cubic LiTiPt2 (space group Fm-3m, No. 225) was studied in r²SCAN, where its formation energy equals -0.89 eV per atom.

Within r²SCAN, hexagonal Ti2Sn (space group P63/mmc, No. 194) is found to have a formation energy of -0.37 eV per atom.